DFT results

compound & space group & case & functional & remark & result & measured \\
\hline
InGa2AlSe6 & R3 & under biaxial strain of -0.8% in the (0001) plane & optB88-vdW & doubtful & density of states within about 0.2 eV of the Fermi level 0.012 states/eV per atom & - \\
rock salt ZrAs & - & - & DFT-PBE & - & bulk modulus 119 GPa & - \\
Sn3Si & P-4m2 & -0.8% uniaxial strain along [110] & DFT-PBEsol & - & energy relative to the unstrained cell 0.291 meV/atom; uniaxial stress, positive in tension -0.396 GPa & - \\
Ag3In2Sn & P4/mmm & under uniaxial strain of +2.25% in the [100] direction, other dimensions fixed & DFT (LDA) & doubtful & density of states within about 0.2 eV of the Fermi level 0.370 states/eV per atom; energy relative to the unstrained cell 3.128 meV/atom & - \\
Pb2ZrHfO6 & P4mm & - & BLYP & - & mean electron mass 0.35 electron masses & - \\
GaGeN2 & P63/mmc & - & PET-OMat-S (machine-learned potential) & - & shear modulus (Hill average) 67.61 GPa; Young's modulus (Hill average) 173.1 GPa; elastic constant C11 180.9 GPa; elastic constant C12 70.72 GPa; elastic constant C13 69.44 GPa; elastic constant C33 503.1 GPa & - \\
Sn4S3Se3Te2 & P3m1 & - & PBE+D3(BJ) & - & volume 24.6 Å³ per atom & - \\
NbWS4 & P-6m2 & - & vdW-DF2 & - & density of states within about 0.2 eV of the Fermi level 0.525 states/eV per atom & - \\
GeSiS4 & I-4 & +3.6% uniaxial strain along [110] & LAK & - & theoretical band gap 3.04 eV & - \\
GaAlO3 & R3 & under biaxial strain of +2.25% in the (0001) plane & GLLB-SC & doubtful & hole mass (harmonic mean over directions) 1.246 m_e & - \\
Y5GaN6 & P-6m2 & - & DFT-PBEsol & - & lowest optical phonon at the zone centre (negative if imaginary) 17.70 cm⁻¹ & - \\
cubic Ag2O & Pn-3m & - & HSE03 & - & theoretical smallest direct gap 0.988 eV & band gap 1.46 eV \\